| Crystal | Symmetry | Functional | Incompressibility [GPa] |
|---|---|---|---|
| monoclinic Al4ZrBaSiGe3 | #6 | MACE-MPA-0 (machine-learned potential) | 66 |
| trigonal AlInCu2O4 | #164 | MACE-MPA-0 (machine-learned potential) | 130 |
| orthorhombic TiSiO4 (titanium orthosilicate) | #65 | SevenNet-0 (machine-learned potential) | 240 |
| orthorhombic NbTiSi4 | #38 | PET-OMat-S (machine-learned potential) | 144 |